Calculated properties

Task: estimate the HSE06 on r2SCAN geometries result for a Ga atom (bonded to 4 O; 3.25 Å from the defect) at an O vacancy (charge +2; the missing O was bonded to 3 In; nearest metals In at 1.9 Å, In at 2.3 Å, In at 2.4 Å, In at 3.1 Å and Ga at 3.2 Å) in indium gallium oxide (amorphous, 1 In per 1 Ga) (remark: such values missed their lab check; a learned potential made the glass).
Answer: C_Q (e²qQ/h) of ⁷¹Ga -15.5 MHz

Q: What does DFT (r2SCAN) give for a freestanding 1.27-nm-thick (111)-oriented thin film of CoSi [P213, No. 198] (thickness: 20 atomic layers, faces: nonequivalent, top termination: Co, cut 0.71 Å above the next Si layer, T: 300 K, current direction: [10-1], projection: atomic spheres) (remark: magnetic here, unlike the bulk, perhaps spuriously; functionals differ widely on its moments)?
A: The G_layer/G_total (ballistic, layer 1 from the top, Co) is 3.6 %, the G_layer/G_total (ballistic, layer 2 from the top, Si) is 2.5 %, the G_layer/G_total (ballistic, layer 3 from the top, Co) is 8.5 %, the G_layer/G_total (ballistic, layer 4 from the top, Si) is 0.3 %, the G_layer/G_total (ballistic, layer 5 from the top, Co) is 6.9 % and the G_layer/G_total (ballistic, layer 6 from the top, Si) is 0.8 %.

Task: estimate the ωB97X-D3(BJ) result for gaseous CrO2H2⁻ (doublet, anion of: dihydridodioxochromium).
Answer: central atom–ligand distance d(Cr–O) 1.589 Å, central atom–ligand distance d(Cr–H) 1.601 Å, H-Cr-H bond angle 94 degrees, H-Cr-O bond angle (min.) 108 degrees, maximum H-Cr-O angle 109 degrees and O-Cr-O bond angle 125 degrees

Task: estimate the DFT (r2SCAN) result for a fluorine-for-oxygen substitution in monoclinic ZrO2 [P21/c, No. 14] (Wyckoff 4e, neighbour shell 3 × Zr + 1 × O, d_avg = 2.21 Å).
Answer: nearest-neighbor F-Zr distance (charge state 0) 2.14 Å and Δr(F) from the lattice site, q = 0 0.10 Å